Computed values

cubic F6LiMnNa2 (space group Fm-3m); PET-OMat-S (machine-learned potential); mean atomic volume 12.1 Å3/atom
zinc-blende GaSb (space group F-43m), +1.6% uniaxial strain along [001]; PBE+D3; mean atomic volume 29.6 Å3/atom
Li6CuZn (space group P-6m2); r²SCAN (remark: doubtful: the cell may not be fully relaxed); mean atomic volume 15.7 Å3/atom
trigonal ordered CdS0.5Se0.5 (space group P3m1), at 1.5 GPa; GGA-PBEsol; mean atomic volume 25.8 Å3/atom